| Compound | Symmetry | Method | Result |
|---|---|---|---|
| trigonal Ge4 S1 Sn2 Te5 | P3m1 | PBEsol | average volume per atom 26.6 A^3/atom |
| tetragonal Al4 Ir1 Rh3 | P4/mmm | MS1 | enthalpy of formation -1.17 eV per atom |